DFT results

| crystal | symmetry | system | theory | calculated minimum direct band gap [eV] |
|---|---|---|---|---|
| Sc2GaAlN4 | I-4 | -1.5% uniaxial strain along [110] | evGW0@r2SCAN | 4.248 |
| W₂S₂SeTe | - | atomically thin sheet | r2SCAN+rVV10 | 1.554 |
| RbPbCl3 | R-3c | - | DFT-HSE06 | 3.349 |
| Al3In2N5 | Immm | on the lattice of Sc3In2N5 | HSE03 | 1.748 |